DFT results

Formula & Case & Theory & Hirshfeld moment of Mo [μB] & Net spin moment [μB] \\
\hline
Mo (single atom) / free-standing pristine 1L 1H-NbS$_2$ & at its energetically most favourable site & rev-vdW-DF2 & 0.00 & 0 \\